Simulation summary

PET-MAD-S 1.6 (machine-learned potential) run on PbCdSe2 (No. 129) finished: mean atomic volume = 26.5 Å^3/atom
SCAN+rVV10 run on BaSrPd2As2 (No. 164) finished: mean density of states in a window of roughly ±0.2 eV centred on EF = 0.634 states/eV per atom
PET-OMAD-S+D3(BJ) (machine-learned potential) run on Na3AlAs2 (Ibam) (remark: doubtful: it relaxed to a cell whose proportions differ from the given one's by over 8%) finished: formation energy from the elements = -0.49 eV/atom
PBEsol+SOC run on SrPt2ZnIn (No. 119) finished: mean density of states in a window of roughly ±0.2 eV centred on EF = 0.429 states/eV per atom
hybrid DFT (HSE06) run on CGe12Si3 (No. 156) finished: formation energy from the elements = 0.20 eV/atom
hybrid DFT (HSE06) run on Li2Nb2Se3Te (No. 156) finished: theoretical density = 6.177 g/cm3, mean NN distance = 2.640 Å, a = 3.549 Å, c-axis lattice parameter = 13.90 Å, mean distance d_avg of the 6 nearest atoms from the Te site = 2.838 Å
DFT (r2SCAN) run on Al2GaAs3 (No. 146), on the lattice of Al2GaP3 finished: mean NN distance = 2.367 Å, mean distance d_avg of the 4 nearest atoms from the As site = 2.369 Å
hybrid DFT (HSE06) run on CrMoPt4 (No. 123) finished: mean density of states in a window of roughly ±0.4 eV centred on EF = 0.612 states/eV per atom
DFT-PBEsol run on TiMo4 (R-3m), on the lattice of CrMo4 finished: lowest zone-center optical phonon frequency (negative if imaginary) = 217.3 cm⁻¹
DFT (LDA) run on Na2TeO4 (I-42m) finished: B0 = 25 GPa
HSEsol+SOC run on AgCu2SiS4 (No. 121) finished: mean density of states in a window of roughly ±0.2 eV centred on EF = 0.616 states/eV per atom
PET-OMAD-S (machine-learned potential) run on KC2N2Br (C2/m) finished: mean atomic volume = 25.2 Å^3/atom
r2SCAN+D3(BJ) run on Sc6P3TeSe2 (No. 12) finished: mean density of states in a window of roughly ±0.4 eV centred on EF = 0.393 states/eV per atom
HSE12s run on YAgZnAl2 (No. 107) finished: mean atomic volume = 19.4 Å^3/atom
SevenNet-l3i5 (machine-learned potential) run on TiGe2O6 (P-31m) finished: Hill shear modulus = 120.3 GPa, modulus of elasticity (Hill average) = 303.7 GPa, C11 = 380.5 GPa, C12 = 151.4 GPa, C13 = 136.9 GPa, C33 = 313.1 GPa
AM05 run on Mg2Zn3O5 (I4/mmm), +3% biaxial strain in the (001) plane finished: computed Eg = 1.37 eV; vs measured: Zn0.6Mg0.4O (alloy, wurtzite, P63mc): optical gap 4.35 eV (film, 298 K, direct-gap plot, excitonic edge, barrier layer, optical transmittance)